Calculated properties

At the r2SCAN level, cleavage along a (111) plane doped with Hf at Cu sites in copper (Fm-3m) (1 Hf per 4 primitive in-plane unit cells (planar density 4.52 × 10¹⁴ cm⁻²), electrically neutral cell, fracture plane between layers initially 2.06 Å apart) shows a normal traction T$_n$ at rigid opening δ = 2.2 Å of 3.50 GPa. According to r2SCAN, cleavage along a (111) plane doped with Si at Pt sites in platinum (Fm-3m) (1 Si per 4 primitive in-plane unit cells (planar density 3.72 × 10¹⁴ cm⁻²), electrically neutral cell, fracture plane between layers initially 2.27 Å apart) (remark: a lower, probably false magnetic state was set aside) has a normal traction T$_n$ at rigid opening δ = 0.25 Å of 24.4 GPa, a normal traction T$_n$ at rigid opening δ = 0.45 Å of 28.4 GPa, a normal traction T$_n$ at rigid opening δ = 0.65 Å of 26.2 GPa, a normal traction T$_n$ at rigid opening δ = 0.9 Å of 20.8 GPa, a normal traction T$_n$ at rigid opening δ = 1.4 Å of 10.8 GPa and a normal traction T$_n$ at rigid opening δ = 2.2 Å of 3.33 GPa. At the r2SCAN level, decohesion between adjacent (110) planes in moly disilicide (I4/mmm) (C11b, Mo–Si/Mo–Si cleavage, interplanar distance 2.26 Å at the cut) shows a normal traction T$_n$ at rigid opening δ = 1.05 Å of 25.8 GPa, a normal traction T$_n$ at rigid opening δ = 1.4 Å of 15.5 GPa, a normal traction T$_n$ at rigid opening δ = 1.9 Å of 6.69 GPa, a normal traction T$_n$ at rigid opening δ = 2.6 Å of 2.50 GPa and a normal traction T$_n$ at rigid opening δ = 3.6 Å of 0.69 GPa. According to r2SCAN, decohesion between adjacent (111) planes in titanium(III) nitride (Fm-3m) (cleaved between atomic layers 1.22 Å apart, one surface N-terminated and the other Ti-terminated) (remark: r2SCAN probably overstates the clean faces' magnetism) has a normal traction T$_n$ at rigid opening δ = 0.15 Å of 30.6 GPa, a normal traction T$_n$ at rigid opening δ = 0.3 Å of 51.0 GPa, a normal traction T$_n$ at rigid opening δ = 0.45 Å of 62.4 GPa, a normal traction T$_n$ at rigid opening δ = 0.6 Å of 67.2 GPa, a normal traction T$_n$ at rigid opening δ = 0.67 Å of 67.7 GPa and a normal traction T$_n$ at rigid opening δ = 0.8 Å of 66.4 GPa.